Ti2PtCuAl2 (P-6m2) (-1.6% [1-100] uniaxial strain) was studied in EAM (force field), where its strain energy per atom equals 0.912 meV atom⁻¹ and its uniaxial stress (+ tensile, − compressive) equals -1.185 GPa.

CrPt7 (I4/mmm) (-1.5% [001] uniaxial strain) was studied in DFT (r2SCAN), where its mean atomic volume equals 15.0 Å3/atom.